Calculated properties

Crystal & Space group & Case & Method & Calculated band gap [eV] \\
\hline
Zn₂SnGeN₄ & Pmn2₁, No. 31 & +0.75% (010) biaxial strain & PBEsol & 0.59 \\